Ir(CH2CHCHCH2)Cp adsorbed on Ir(211) precovered with 5.5 H per nm² (1.82 nm² cell) was studied in rev-vdW-DF2, where its net QTAIM charge on the adsorbate equals 0.26 e, its change in surface work function after adsorption equals -1.12 eV and its maximum harmonic vibrational wavenumber of the adsorbate equals 3158 cm-1.
La on Hf's site next to a vacancy of O in HfO2 (Pca21) (charge 0, spin 1/2, on the O site with 3 Hf at a mean 2.10 Å, about C1 symmetry, nucleus: La with 7 O at 2.30 to 2.82 Å, part of the defect, 3.68 Å from the atom with the most spin) was studied in hybrid DFT (HSE06) (remark: the electron may be partly the host's own), where its N↑ − N↓ in the atom's Voronoi cell equals 0.205 electrons, its net s-electron spin within the atom's projector augmented-wave sphere equals 0.008 electrons, its spin-up minus spin-down p occupation in the atom's PAW sphere equals 0.019 electrons, its integrated d spin density inside the atomic PAW sphere equals 0.044 electrons and its f-electron spin density integrated over the atomic PAW sphere equals 0.009 electrons.
The recoil ejection of SiCl3 from the surface of clean Si(100)-p(2×2) buckled-dimer surface after addition of 13.5 Cl atoms per nm² (kick along the outward normal to the group SiCl3 as a whole, which has 1 Si-Si bond to the surface and whose Si lies 1.88 Å below the highest atom, 1.18 nm² cell at 0 K, one trajectory after a recoil of 3.445 eV, the departing fragment being the kicked atoms with any ligands that hung on them, less any that have broken away) was studied in r²SCAN molecular dynamics (remark: may be off, as the trajectory didn't conserve energy well), where its kinetic energy of the departing fragment along the surface normal at t = 532.43 fs equals 0.08 eV, its kinetic energy of the departing fragment along the surface normal at t = 774.89 fs equals 0.07 eV and its kinetic energy of the departing fragment along the surface normal at t = 890.15 fs equals 0.12 eV.
Interstitial C in 3C-SiC (F-43m) (net spin 0 μB at charge +2 and 1 μB at charge +1) was studied in DD-r²SCAN (remark: a lower electronic state was found; such barriers missed their lab check, and real ones can be far lower), where its Marcus activation energy for electron capture by the defect in charge state +2 equals 0.35 eV, its classical hole capture barrier at charge +1 from the configuration coordinate diagram equals 0.18 eV and its non-radiative hole-capture barrier by Marcus theory, starting from charge state +1 equals 0.14 eV.